With PET-MAD-S 1.6 (machine-learned potential), we obtain for a Zr4Sb2AsP(11-20) slab (#164) (5.7-Å-thick slab) a surface energy per unit area of 1.58 J/m^2. With DFT (PBEsol), we obtain for a ZrVAg(101) slab (#129) (11.8-Å-thick slab) a surface energy per unit area of 1.88 J/m^2. With DFT (r2SCAN), we obtain for Bi3Te2Se2 (#12) a density of electronic states g(E) within roughly 0.2 eV on either side of the Fermi level of 0.360 states/eV per atom. With DFT (PBEsol), we obtain for FeRh2Ge (#139) a density of electronic states g(E) within roughly 0.2 eV on either side of the Fermi level of 0.787 states/eV per atom, a Fermi velocity averaged over the Fermi surface of 3.002 10⁵ m/s, a degree of spin polarisation around EF of -58.00 %, a VRH shear modulus G of 74.30 GPa, a VRH-averaged elastic modulus E of 200.9 GPa and an elastic stiffness c11 of 293.0 GPa. Calculations on an Y3Cu2In3(10-10) slab (#189) (6.5-Å-thick slab) with HSE03 (remark: doubtful: it includes the strain energy of another functional's geometry) yield a surface energy per unit area of 1.34 J/m^2. Calculations on a neutral Al-on-Sc antisite defect in Sc2ZrAl6 (#191) (54-atom cell, chemical potentials of the pure elements) with r2SCAN+D3(BJ) yield a formation energy of 2.02 eV. Calculations on a Ga3Al2N2P3(100) slab (#119) (7.2-Å-thick slab) with DFT (PBEsol) (remark: doubtful: the cells may differ in a second way, such as a distortion that only some of them made, so their differences needn't come from the stated change) yield a surface energy per unit area of 0.87 J/m^2. Calculations on a Ge-on-Te substitution in wurtzite CdTe (on 1 of 18 sublattice sites) with DFT (r2SCAN) yield a substitutional energy of 3.34 eV. Calculations on a neutral Sb vacancy in RhGaSb (F-43m) (24-atom cell) with DFT (r2SCAN) yield a density of electronic states g(E) within roughly 0.4 eV on either side of the Fermi level of 0.472 states/eV per atom. With DFT (PBEsol), we obtain for a neutral Mn-on-Sc antisite in Sc2MnS4 (Fd-3m) (28-atom cell) (remark: not the ground state) a net spin magnetization integrated over the cell of 24 μB and a maximum atom-resolved spin moment of 4.107 μB. Calculations on NaAlSe2 (#122) with revTPSS yield a computed direct band gap of 3.038 eV. Calculations on a (110) surface slab of NiAl5 (approximately 8 Å thick, with Co on the outermost Al sites) with MS-B86bl (remark: doubtful) yield a work function Φ of 4.14 eV. Calculations on neutral Ar at an interstitial site in CaMnGe2O7 (#5) (33-atom cell, chemical potentials of the pure elements) with hybrid DFT (HSE06) (remark: doubtful: the cell, or its vacuum, may be too small for this result) yield a formation energy of 4.50 eV. With DFT (PBEsol), we obtain for a FeCo4Ge(110) slab (#12) (12.6-Å-thick slab) a surface energy per unit area of 2.65 J/m^2. Calculations on the neutral Sc vacancy in Sc6Al2N (#225) (36-atom cell, chemical potentials of the pure elements) with DFT (r2SCAN) yield a formation energy of 1.85 eV. With DFT (r2SCAN), we obtain for Mn3FeNi2 (#123) (remark: doubtful: it relaxed to a cell whose proportions differ from the given one's by over 8%) a bulk modulus B0 of 133 GPa.